compound  symmetry  case  functional  remark  strain-induced change in total energy [meV/atom]  shearing stress (τ) [GPa]
HfTiO₄ (hafnium titanate)  I4̄m2  strained +1.5% in shear between [110] and [001]  GGA-PBE  doubtful: the cells may differ in a second way, such as a distortion that only some of them made, so their differences needn't come from the stated change  -1.204  0.842